DFT results

Compound & Space group & System & Theory & v$_{t}$ (polycrystal) [km s⁻¹] & Elastic-constant Debye temperature T$_{D}$ [K] \\
\hline
Sc$_{3}$PtMn$_{2}$ & P4/mmm & - & r2SCAN & 2.448 & 306.5 \\
Sr$_{2}$AuSn & Amm2 & in the unit cell of Sr$_{2}$AuAl & r2SCAN & 1.408 & 149.1 \\
IrCo$_{5}$Ni & Cmcm & - & MACE-MPA-0 (machine-learned potential) & 3.151 & 463.0 \\
SnSb$_{3}$ & I4/mmm & - & PBEsol & 1.979 & 215.7 \\